a substrate-free Hf₀.₅Zr₀.₅O₂ film 6 cation layers thick, cut parallel to the (101) plane of the tetragonal P42/nmc crystal (indexed on a 3.6 × 3.6 × 5.2 Å cell, Hf and Zr in alternate planes, with 2 H2O taken up on each face, doped with 1 Ti for Hf per 45 Å² cell, dopants in the second cation layer at the face with the higher vacuum level before doping) was studied in r²SCAN+rVV10 (remark: this method missed its lab check; the doped film is only metastable with the dopants in the middle), where its dopant segregation energy from the center of the film (negative when segregation is favored) equals -0.169 eV per Ti.